{"formula": "Ba2YMg2Bi4", "sg": "C2/m, no. 12", "xc": "r²SCAN+rVV10", "real part of the dielectric function at 633 nm": 16, "imaginary dielectric function ε2(633 nm)": 12}
{"formula": "SrScGa2Al2", "sg": "P-3m1", "xc": "r2SCAN", "real part of the dielectric function at 633 nm": 0.90, "imaginary dielectric function ε2(633 nm)": 19}